Calculated properties

Within r2SCAN+rVV10, Na2HfTe2S in C2/m is found to have a Hf-site V_zz of 3.34 ×10²¹ V/m², an EFG asymmetry parameter η at the Hf site of 0.31, an abs(C_Q) for Hf of 272 MHz, a highest Hf NQR frequency of 57.7 MHz, a Te-site V_zz of -9.01 ×10²¹ V/m² and an EFG asymmetry parameter η at the Te site of 0.34.
I6In2Mg in R3 was studied in r2SCAN+rVV10, where its Mg-site V_zz equals 0.029 ×10²¹ V/m², its EFG asymmetry parameter η at the Mg site equals 0.00, its abs(C_Q) for Mg equals 0.137 MHz and its highest Mg NQR frequency equals 0.041 MHz.